DFT results

1. GeHgSe2 [R3m]: r2SCAN+rVV10 density of states within about 0.2 eV of the Fermi energy 0.181 states/eV per atom, ⟨vF⟩ 2.564 10⁵ m/s
2. NiPd5GeSi2 [Amm2]: DFT-r2SCAN electrical resistivity at 300 K 19.1 μΩ cm